Calculated properties

formula & case & theory & remark & Bader charge on the kicked Si atom before the kick [e] & avg. Bader charge (bonded C neighbors, pre-kick) [e] \\
\hline
bare 4H-SiC(11-20) & recoil ejection of Si from the surface, kick along the outward normal to the Si atom, which has 3 Si-C bonds to the surface and lies 0.23 Å below the highest atom, 1.07 nm² cell at 0 K & r²SCAN & Bader's method divides the host's own bonds unreliably & 2.59 & -2.63 \\